Calculated properties

compound, symmetry, system, method, remark, result
Y-Pt-Zn compound YPtZn, "I4mm, no. 107", "copper-for-zinc substitution (Cu(Zn)), dopant: Cu, 20%", r²SCAN, -, density of states within about 0.4 eV of the Fermi level 0.354 states/eV per atom
titanium platinum nickel silicide (Ti2PtNiSi2), "Pmn2_1, no. 31", -, r2SCAN+rVV10, -, density of states within about 0.4 eV of the Fermi level 0.424 states/eV per atom
niobium tungsten titanium oxide (NbWTi2O8), "Immm, no. 71", -, PBE, "doubtful: the average over energy may be far from the value at the Fermi level itself, and can even change the other way", density of states within about 0.4 eV of the Fermi level 0.497 states/eV per atom
Pt2Pd4Si3, Amm2, -, r²SCAN, doubtful, density of states within about 0.4 eV of the Fermi level 0.196 states/eV per atom
barium copper ruthenium arsenide (BaCuRuAs2), "I-4m2, no. 119", "neutral ruthenium-on-copper antisite defect (Ru(Cu)), 25-atom simulation cell", PBE, -, density of states within about 0.4 eV of the Fermi level 0.707 states/eV per atom
MnP-type PdSi, "Pnma, no. 62", "antimony-for-silicon substitution (Sb(Si)), 1 out of 16", LDA, -, density of states within about 0.4 eV of the Fermi level 0.302 states/eV per atom
TiMo3CN3, P3m1, "P substituting for C, 1 in 4", SCAN, -, density of states within about 0.4 eV of the Fermi level 0.359 states/eV per atom
Ag-In compound Ag3In4, "Amm2, no. 38", -, LDA, -, density of states within about 0.4 eV of the Fermi level 0.325 states/eV per atom
ordered PdSe0.75S1.25, "R3, no. 146", "iodine-for-sulfur substitution (I(S)) (site 3 of 3), dopant: I, 20%", r²SCAN, -, density of states within about 0.4 eV of the Fermi level 0.586 states/eV per atom
lithium gold germanide (Li2AuGe), "F-43m, no. 216", "neutral gold-on-lithium antisite defect (Au(Li)) (next to 4 Ge and 4 Li), 32-atom simulation cell", PBE, -, density of states within about 0.4 eV of the Fermi level 0.243 states/eV per atom
ordered Ta0.5Nb0.5N, "P-6, no. 174", "oxygen-for-nitrogen substitution (O(N)), 1 out of 18", PBE, -, density of states within about 0.4 eV of the Fermi level 0.164 states/eV per atom
titanium aluminum carbide (TiAlC2), "R-3m, no. 166", "sulfur-for-carbon substitution (S(C)), 1 out of 14", PBE, -, density of states within about 0.4 eV of the Fermi level 0.353 states/eV per atom
antiperovskite TlTi3C, -, "neutral carbon monovacancy (V(C)), 35-atom simulation cell", PBE, -, density of states within about 0.4 eV of the Fermi level 0.908 states/eV per atom
alpha-ZrSi, -, "neutral silicon monovacancy (V(Si)), 32-atom simulation cell", r²SCAN, -, density of states within about 0.4 eV of the Fermi level 0.417 states/eV per atom
titanium tantalum silicide (TiTaSi4), "P2/c, no. 13", -, PBE, -, density of states within about 0.4 eV of the Fermi level 0.286 states/eV per atom
skutterudite CoP3, -, "copper-for-cobalt substitution (Cu(Co)), 1 out of 8", PBE, -, density of states within about 0.4 eV of the Fermi level 0.208 states/eV per atom
rock-salt NiO, -, "lithium-for-nickel substitution (Li(Ni)), dopant: Li, 25%", LDA, not the ground state, density of states within about 0.4 eV of the Fermi level 0.762 states/eV per atom; net spin moment of the cell 0.000 μB; largest spin moment on one atom 0.000 μB
ordered Ba0.5Sr0.5TaO3, "P4/mmm, no. 123", "fluorine-for-oxygen substitution (F(O)) (site 1 of 3), 1 out of 24", r²SCAN, -, density of states within about 0.4 eV of the Fermi level 0.263 states/eV per atom
delafossite CoPdO2, -, "copper-for-cobalt substitution (Cu(Co)), 1 out of 7", r2SCAN+rVV10, -, density of states within about 0.4 eV of the Fermi level 0.213 states/eV per atom; spin polarisation near the Fermi level -25.06 %; net spin moment of the cell 1.722 μB; largest spin moment on one atom 0.882 μB
ordered Zr0.5Ti0.5H, "Pmmm, no. 47", "tungsten-for-titanium substitution (W(Ti)), 1 out of 8", PBE, -, density of states within about 0.4 eV of the Fermi level 0.582 states/eV per atom
lanthanum platinum silicide (LaPt3Si), "Pmm2, no. 25", "germanium-for-silicon substitution (Ge(Si)), 1 out of 6", PBEsol, doubtful: it relaxed to a cell whose proportions differ from the given one's by over 8%, density of states within about 0.4 eV of the Fermi level 0.488 states/eV per atom
fcc Al, -, -, LDA, -, density of states within about 0.4 eV of the Fermi level 0.410 states/eV per atom
Cu2OSe, "P-4m2, no. 115", "fluorine-for-oxygen substitution (F(O)), dopant: F, 12.5%", PBE, -, density of states within about 0.4 eV of the Fermi level 0.421 states/eV per atom
SnWTe2Se2, "P-1, no. 2", -, PBEsol, -, density of states within about 0.4 eV of the Fermi level 0.478 states/eV per atom
lead cadmium telluride (PbCdTe2), "R-3m, no. 166", -, PBEsol, -, density of states within about 0.4 eV of the Fermi level 0.155 states/eV per atom
ordered Zr0.25Ti0.75N, "Pm-3m, no. 221", -, rev-vdW-DF2, -, density of states within about 0.4 eV of the Fermi level 0.434 states/eV per atom
Ta-V-Mn compound Ta2V3Mn, "R-3m, no. 166", "iron-for-vanadium substitution (Fe(V)), 1 out of 12", PBEsol, -, density of states within about 0.4 eV of the Fermi level 0.721 states/eV per atom
ordered Ni2Ge0.5Si0.5, "Pmn2_1, no. 31", "neutral germanium-on-silicon antisite defect (Ge(Si)), 24-atom simulation cell", PBEsol, -, density of states within about 0.4 eV of the Fermi level 0.441 states/eV per atom
hafnium tungsten oxide (HfWO4), "Pc, no. 7", "nitrogen-for-oxygen substitution (N(O)) (site 4 of 4), 1 out of 16", PBEsol, -, density of states within about 0.4 eV of the Fermi level 0.359 states/eV per atom
ordered Hf0.5Zr0.5W2, "F-43m, no. 216", "niobium-for-tungsten substitution (Nb(W)), 1 out of 16", PBE, -, density of states within about 0.4 eV of the Fermi level 0.517 states/eV per atom
WC-type NbN, P-6m2, -, optB88-vdW, -, density of states within about 0.4 eV of the Fermi level 0.132 states/eV per atom
Zr5C3Si2, "C2/m, no. 12", -, optB86b-vdW, -, density of states within about 0.4 eV of the Fermi level 0.305 states/eV per atom